Simulation summary

## amorphous In-Ga-Zn oxide (In:Ga:Zn = 2:1:1), In atom (neighbours O at 2.13, 2.15, 2.21, 2.23, 2.27 and 2.37 Å; nearest metal Zn at 3.08 Å; 4.11 Å from the defect) at an O vacancy (charge +1; the missing O was bonded to 1 In, 1 Ga and 1 Zn; nearest metals Ga at 1.7 Å, In at 1.9 Å, Zn at 2.0 Å, Ga at 3.2 Å and Zn at 3.5 Å)
LAK on r2SCAN geometries results
remark: not checked against measurements; a learned potential made the glass; the isotropic part lacks core polarization; this form is never the stable one in HSE06
isotropic hyperfine parameter a for In-115: 40.2 MHz
¹¹⁵In hyperfine interaction along the principal axis of weakest coupling: 39.2 MHz
intermediate-magnitude principal value of the ¹¹⁵In hyperfine tensor: 39.6 MHz
¹¹⁵In HFCC (largest-magnitude principal component): 41.7 MHz

## the gas-phase reaction Sb(iBu)3 → SbH(iBu)2 + Me2C=CH2
r2SCAN-D4//PBE0-D3(BJ) results
remark: not checked against measurements
molar enthalpy of reaction, Δ_rH_m, at 298 K: 89.1 kJ mol⁻¹

## Sn at the coincidence interface of Mo(110) with TiN(001), one solute atom per 0.84 nm², matched at 12:10 surface cells, rotated by 26.2°, TiN strained by -1.9% and -4.1%
DFT-r2SCAN results
remark: this method missed its lab check; an idealized interface, with no sites tried inside the TiN; the fracture surfaces are metastable
free-surface minus interface segregation energy per solute atom (Rice-Wang, negative = embrittling), with the solute on the TiN fracture surface: 0.70 eV
solute effect on work of separation, ΔW_sep per unit area, solute on the TiN cleavage surface: 0.13 J/m^2

## InGaZnO4 in a low-density amorphous state at 5.53 g/cm³, O atom (neighbours Zn at 2.00 Å (which has 4 O), Zn at 2.06 Å (5 O), Zn at 2.12 Å (4 O), In at 2.17 Å (6 O); 3.56 Å from the defect) at an O vacancy holding one H (charge 0; as H on metal; the missing O was bonded to 1 In, 1 Ga and 2 Zn; nearest metals Ga at 1.9 Å, Zn at 2.0 Å, In at 2.2 Å, Zn at 2.7 Å and Ga at 3.5 Å)
DFT-r2SCAN results
remark: a learned potential made the glass; it may ionize in a larger cell; this form is never the stable one in HSE06
atomic s spin population ρ_s in the PAW sphere: 0.011 electrons
on-site p spin magnetisation within the PAW radius: 0.049 electrons

## Si0.5Ge0.5(100)-(2×1) with one H per dimer atom, etch step (*Si)2GeF2 + HF(g) + H2O(g) → (*Si)GeF3 + *SiH + H2O(g) (HF breaking the Ge-Si back bond, with H2O as the proton's relay; once the site has reacted with 1 HF), at a site where one Ge atom starts bonded to F at 1.74, F at 1.76, Si at 2.39, Si at 2.39 Å, 1.22 nm² cell
ωB97M-V//r2SCAN+rVV10 with a CCSD(T) cluster correction results
remark: not checked against measurements; a better way to the gas may need less; one random arrangement of the alloy
energy of the desorbed gaseous product relative to its adsorbed state: 0.39 eV

## CoCp2 adsorbed on bare monoclinic ZrO2(-111), coverage 0.75 per nm², intact
ωB97M-V//r2SCAN+rVV10 results
remark: not checked against measurements
E_slab+ads − E_slab − E_ads,free: -1.12 eV

## HBr* + * → Br* + H* on N/Ti-terminated TiN(100), with * a surface site
r2SCAN+rVV10//rev-vdW-DF2 results
remark: the same calculation in rev-vdW-DF2 missed its lab check; no saddle was found on the path; a reactant or product has no intact minimum
highest energy on the proposed pathway, relative to the vapor-phase reactant: -0.35 eV

## bare Mo(110), reaction AlEt3 → C6H14Al* + H* (by C-H scission; AlEt3 = triethylaluminium) at a full inhibitor layer of aniline (bound by aniline → C6H6N* + ½ H2; 2.6 per nm²), 1.54 nm² cell
rev-vdW-DF2//r2SCAN+rVV10 results
remark: not checked against measurements
apparent activation energy relative to the separated reactants: 1.13 eV
activation energy from the adsorbed state: 2.04 eV
ΔE_TS = E_TS(with inhibitor) − E_TS(without inhibitor), best site on each surface: 2.98 eV